First-principles data

| Formula | Symmetry | Case | Method | Result |
|---|---|---|---|---|
| 4H-SiC | - | (C_i–Sc_Si) defect complex, 4H polytype, charge 0, spin 1/2, on the quasi-cubic site of Si, about Cs symmetry, nucleus: C with 1 C at 1.29 Å, 2 Si at 1.86 Å and 1 Sc at 2.34 Å, with the most spin | DD-PBE0 on HSE06 geometries | A_iso(¹³C) 39.0 MHz; ¹³C anisotropic hyperfine parameter b (A∥ = a + 2b) 29.1 MHz; spin density integrated over the atom's Voronoi cell 0.320 electrons |
| C | #227 | Cd_C, charge -1, spin 1/2, about C3v symmetry, nucleus: C with 4 C at 1.54 to 1.57 Å, 4.7 Å from the atom with the most spin, mean of 3 alike | hybrid DFT (HSE06) | A_iso(¹³C) 4.81 MHz; ¹³C anisotropic hyperfine parameter b (A∥ = a + 2b) 0.45 MHz; spin density integrated over the atom's Voronoi cell 0.004 electrons; s-orbital spin population in the atom's PAW sphere 0.001 electrons; integrated p spin density inside the atomic PAW sphere 0.002 electrons |